First-principles data

1. (Ga, Lu)-codoped w-AlN with Ga on 4.17% and Lu on 4.17% of cation sites, stress-free, one quasi-random Al44Ga2Lu2N48 cell: r2SCAN+rVV10 static dielectric constant perpendicular to c at fixed strain 8.05, static dielectric tensor component ε33 at fixed strain 9.51
2. wurtzite ZnO alloyed with Ca at 41.7% of the cation sites, stress-free, one quasi-random Zn28Ca20O48 cell: LDA (remark: not checked against measurements) static dielectric constant perpendicular to c at fixed strain 8.57, static dielectric tensor component ε33 at fixed strain 12.39
3. wurtzite GaN with Gd on 33.3% of the cation sites, (0001) film at +1% biaxial strain, one quasi-random Ga32Gd16N48 cell: r2SCAN+rVV10 (remark: not checked against measurements) static dielectric constant perpendicular to c at fixed strain 12.20, static dielectric tensor component ε33 at fixed strain 15.76
4. (Ca, Ta)-codoped w-AlN with Ca on 33.3% and Ta on 16.7% of cation sites, stress-free, one quasi-random Al24Ca16Ta8N48 cell: r²SCAN static dielectric constant perpendicular to c at fixed strain 12.17, static dielectric tensor component ε33 at fixed strain 13.14
5. ZnO (wurtzite), La content 12.5% of cation sites, compensating cation vacancies 6.25% of cation sites, stress-free, one quasi-random Zn39La6O48 cell: PBEsol (remark: not checked against measurements) static dielectric constant perpendicular to c at fixed strain 13.42, static dielectric tensor component ε33 at fixed strain 13.51
6. wurtzite GaN alloyed with Y at 16.7% of the cation sites, (0001) film at +2% biaxial strain, one quasi-random Ga40Y8N48 cell: r²SCAN (remark: not checked against measurements) static dielectric constant perpendicular to c at fixed strain 11.32, static dielectric tensor component ε33 at fixed strain 13.42
7. wurtzite AlN with Zn on 16.7% of the cation sites and Zr on 16.7% of the cation sites, (0001) film at -1% biaxial strain, one quasi-random Al32Zn8Zr8N48 cell: r2SCAN+rVV10 (remark: not checked against measurements) static dielectric constant perpendicular to c at fixed strain 9.98, static dielectric tensor component ε33 at fixed strain 13.32
8. wurtzite AlN with Ca on 8.33% of the cation sites and Zr on 8.33% of the cation sites, (0001) film at +2% biaxial strain, one quasi-random Al40Ca4Zr4N48 cell: r²SCAN (remark: not checked against measurements) static dielectric constant perpendicular to c at fixed strain 9.41, static dielectric tensor component ε33 at fixed strain 11.98
9. wurtzite Al0.67Sc0.33N:Zn (6.25% of cation sites) with compensating N vacancies (2.08% of N sites), stress-free, one quasi-random Al29Sc16Zn3N47 cell: PBEsol static dielectric constant perpendicular to c at fixed strain 10.27, static dielectric tensor component ε33 at fixed strain 14.35
10. wurtzite Al0.67Sc0.33N alloyed with B at 8.33% of the cation sites, (0001) film at -3% biaxial strain, one quasi-random Al28Sc16B4N48 cell: PBEsol (remark: not checked against measurements) static dielectric constant perpendicular to c at fixed strain 10.85, static dielectric tensor component ε33 at fixed strain 14.77
11. wurtzite Al0.75Sc0.25N alloyed with La at 16.7% of the cation sites, (0001) film at -1% biaxial strain, one quasi-random Al28Sc12La8N48 cell: LDA (remark: not checked against measurements) static dielectric constant perpendicular to c at fixed strain 13.41, static dielectric tensor component ε33 at fixed strain 16.28
12. wurtzite Al0.67Sc0.33N with Y on 16.7% of the cation sites, (0001) film at 0% biaxial strain, one quasi-random Al24Sc16Y8N48 cell: r²SCAN (remark: not checked against measurements) static dielectric constant perpendicular to c at fixed strain 10.68, static dielectric tensor component ε33 at fixed strain 15.66
13. wurtzite AlN alloyed with Sc at 41.7% of the cation sites, (0001) film at -1% biaxial strain, one quasi-random Al28Sc20N48 cell: r2SCAN+rVV10 (remark: not checked against measurements) static dielectric constant perpendicular to c at fixed strain 9.67, static dielectric tensor component ε33 at fixed strain 13.06
14. wurtzite GaN with Mg on 8.33% of the cation sites and Ti on 8.33% of the cation sites, stress-free, one quasi-random Ga40Mg4Ti4N48 cell: HSE06 (remark: not checked against measurements) static dielectric constant perpendicular to c at fixed strain 9.92, static dielectric tensor component ε33 at fixed strain 11.61
15. wurtzite AlN alloyed with Sc at 16.7% of the cation sites, (0001) film at -3% biaxial strain, one quasi-random Al40Sc8N48 cell: LDA (remark: not checked against measurements) static dielectric constant perpendicular to c at fixed strain 8.69, static dielectric tensor component ε33 at fixed strain 10.27
16. wurtzite Al0.75Sc0.25N with In on 4.17% of the cation sites, stress-free, one quasi-random Al34Sc12In2N48 cell: LDA static dielectric constant perpendicular to c at fixed strain 9.55, static dielectric tensor component ε33 at fixed strain 12.53
17. wurtzite GaN alloyed with Y at 8.33% of the cation sites, (0001) film at +1% biaxial strain, one quasi-random Ga44Y4N48 cell: LDA (remark: not checked against measurements) static dielectric constant perpendicular to c at fixed strain 10.59, static dielectric tensor component ε33 at fixed strain 12.06
18. (Zn, Si)-codoped w-AlN with Zn on 8.33% and Si on 8.33% of cation sites, stress-free, one quasi-random Al40Zn4Si4N48 cell: HSE06 static dielectric constant perpendicular to c at fixed strain 8.08, static dielectric tensor component ε33 at fixed strain 9.52
19. (Zn, Ta)-codoped w-AlN with Zn on 8.33% and Ta on 4.17% of cation sites, stress-free, one quasi-random Al42Zn4Ta2N48 cell: HSE06 static dielectric constant perpendicular to c at fixed strain 8.29, static dielectric tensor component ε33 at fixed strain 9.94
20. (Zn, Si)-codoped w-AlN with Zn on 8.33% and Si on 8.33% of cation sites, (0001) film at +1% biaxial strain, one quasi-random Al40Zn4Si4N48 cell: r²SCAN (remark: not checked against measurements) static dielectric constant perpendicular to c at fixed strain 8.36, static dielectric tensor component ε33 at fixed strain 9.76
21. wurtzite ZnO alloyed with Mg at 66.7% of the cation sites, (0001) film at -3% biaxial strain, one quasi-random Mg32Zn16O48 cell: r²SCAN (remark: not checked against measurements) static dielectric constant perpendicular to c at fixed strain 6.00, static dielectric tensor component ε33 at fixed strain 6.68
22. (In, Gd)-codoped w-AlN with In on 4.17% and Gd on 4.17% of cation sites, stress-free, one quasi-random Al44In2Gd2N48 cell: r²SCAN static dielectric constant perpendicular to c at fixed strain 8.34, static dielectric tensor component ε33 at fixed strain 9.86
23. wurtzite Al0.83Sc0.17N alloyed with La at 8.33% of the cation sites, stress-free, one quasi-random Al36Sc8La4N48 cell: r2SCAN+rVV10 static dielectric constant perpendicular to c at fixed strain 10.32, static dielectric tensor component ε33 at fixed strain 13.42
24. wurtzite Al0.67Sc0.33N in which Mg replaces 4.17% of the cations and O replaces 4.17% of the anions, stress-free, one quasi-random Al30Sc16Mg2N46O2 cell: r2SCAN+rVV10 static dielectric constant perpendicular to c at fixed strain 9.31, static dielectric tensor component ε33 at fixed strain 13.75
25. (Zn, Ti)-codoped w-AlN with Zn on 16.7% and Ti on 16.7% of cation sites, stress-free, one quasi-random Al32Zn8Ti8N48 cell: PBEsol static dielectric constant perpendicular to c at fixed strain 10.58, static dielectric tensor component ε33 at fixed strain 13.28
26. (Be, Si)-codoped w-GaN with Be on 25% and Si on 25% of cation sites, stress-free, one quasi-random Ga24Be12Si12N48 cell: r2SCAN+rVV10 (remark: not checked against measurements) static dielectric constant perpendicular to c at fixed strain 9.90, static dielectric tensor component ε33 at fixed strain 10.71
27. wurtzite GaN alloyed with B at 8.33% of the cation sites, (0001) film at -2% biaxial strain, one quasi-random Ga44B4N48 cell: r²SCAN (remark: not checked against measurements) static dielectric constant perpendicular to c at fixed strain 9.22, static dielectric tensor component ε33 at fixed strain 11.04
28. wurtzite AlN with Zn on 16.7% of the cation sites and Si on 16.7% of the cation sites, (0001) film at -3% biaxial strain, one quasi-random Al32Zn8Si8N48 cell: LDA (remark: not checked against measurements) static dielectric constant perpendicular to c at fixed strain 8.38, static dielectric tensor component ε33 at fixed strain 9.60
29. (Li, Si)-codoped w-AlN with Li on 4.17% and Si on 8.33% of cation sites, stress-free, one quasi-random Al42Si4Li2N48 cell: PBEsol static dielectric constant perpendicular to c at fixed strain 8.42, static dielectric tensor component ε33 at fixed strain 10.01
30. wurtzite ZnO alloyed with Mn at 8.33% of the cation sites, stress-free, one quasi-random Zn44Mn4O48 cell: HSE06 (remark: not checked against measurements) static dielectric constant perpendicular to c at fixed strain 8.17, static dielectric tensor component ε33 at fixed strain 9.12
31. wurtzite Al0.75Sc0.25N with Zn on 6.25% of the cation sites and compensating vacancies on 2.08% of the N sites, stress-free, one quasi-random Al33Sc12Zn3N47 cell: r²SCAN static dielectric constant perpendicular to c at fixed strain 9.21, static dielectric tensor component ε33 at fixed strain 11.71
32. (Ga, La)-codoped w-AlN with Ga on 12.5% and La on 12.5% of cation sites, stress-free, one quasi-random Al36Ga6La6N48 cell: r2SCAN+rVV10 static dielectric constant perpendicular to c at fixed strain 10.80, static dielectric tensor component ε33 at fixed strain 12.73